DFT results

| Compound | Symmetry | Functional | Result |
|---|---|---|---|
| Al5GaNi6 | #65 | r²SCAN | unscreened plasma energy of free electrons 6.94 eV; least unscreened plasma energy over polarisations 6.85 eV; lowest plasmon 18.06 eV; sunlight absorbed by an opaque piece 38 %; daylight through a 10 nm film 43 %; width of hyperbolic range 0.00 eV |
| SmPd2Ga | Pnma | r²SCAN | unscreened plasma energy of free electrons 3.30 eV; least unscreened plasma energy over polarisations 2.91 eV; lowest plasmon 12.51 eV; plasmonic quality −ε1/ε2 at 633 nm 0.11; sunlight absorbed by an opaque piece 43 %; daylight through a 10 nm film 26 % |
| GaZn5 | #189 | r²SCAN | unscreened plasma energy of free electrons 8.15 eV; least unscreened plasma energy over polarisations 7.29 eV; lowest plasmon 12.67 eV; plasmonic quality −ε1/ε2 at 633 nm 0.32; sunlight absorbed by an opaque piece 22 %; daylight through a 10 nm film 7 % |
| Bi2AuPd8 | #44 | r²SCAN | unscreened plasma energy of free electrons 3.64 eV; least unscreened plasma energy over polarisations 3.32 eV; plasmonic quality −ε1/ε2 at 633 nm 0.35; sunlight absorbed by an opaque piece 36 %; daylight through a 10 nm film 25 %; width of hyperbolic range 0.00 eV |
| GdAu2Si2 | I4/mmm | r²SCAN | unscreened plasma energy of free electrons 4.61 eV; least unscreened plasma energy over polarisations 4.32 eV; lowest plasmon 15.34 eV; sunlight absorbed by an opaque piece 45 %; daylight through a 10 nm film 23 %; width of hyperbolic range 0.00 eV |
| PtIr2Rh6 | #12 | r²SCAN | unscreened plasma energy of free electrons 7.66 eV; least unscreened plasma energy over polarisations 7.49 eV; lowest plasmon 8.82 eV; plasmonic quality −ε1/ε2 at 633 nm 1.1; sunlight absorbed by an opaque piece 17 %; daylight through a 10 nm film 10 % |
| Zr4InSi | P4/mcc | r²SCAN | unscreened plasma energy of free electrons 3.12 eV; least unscreened plasma energy over polarisations 2.87 eV; lowest plasmon 16.05 eV; plasmonic quality −ε1/ε2 at 633 nm 0.12; sunlight absorbed by an opaque piece 43 %; daylight through a 10 nm film 28 % |
| IrRu2ScC | #123 | r²SCAN | unscreened plasma energy of free electrons 4.20 eV; least unscreened plasma energy over polarisations 3.69 eV; lowest plasmon 12.28 eV; sunlight absorbed by an opaque piece 49 %; daylight through a 10 nm film 17 %; width of hyperbolic range 0.00 eV |
| Cu4RhSc | #216 | r²SCAN | unscreened plasma energy of free electrons 3.90 eV; lowest plasmon 7.72 eV; sunlight absorbed by an opaque piece 37 %; daylight through a 10 nm film 17 %; mean interband ε2 from 800 to 2500 nm 44 |
| Ga2Pt2LaCa | #164 | r²SCAN | unscreened plasma energy of free electrons 4.87 eV; least unscreened plasma energy over polarisations 3.54 eV; lowest plasmon 12.65 eV; plasmonic quality −ε1/ε2 at 633 nm 0.66; sunlight absorbed by an opaque piece 38 %; daylight through a 10 nm film 46 % |
| Ti2NiZn | P4/mmm | r²SCAN | unscreened plasma energy of free electrons 2.81 eV; least unscreened plasma energy over polarisations 1.42 eV; lowest plasmon 14.80 eV; sunlight absorbed by an opaque piece 46 %; daylight through a 10 nm film 26 %; width of hyperbolic range 0.00 eV |
| CuMg2Sr | #63 | r²SCAN | unscreened plasma energy of free electrons 4.52 eV; least unscreened plasma energy over polarisations 3.60 eV; lowest plasmon 10.15 eV; plasmonic quality −ε1/ε2 at 633 nm 0.20; sunlight absorbed by an opaque piece 29 %; daylight through a 10 nm film 25 % |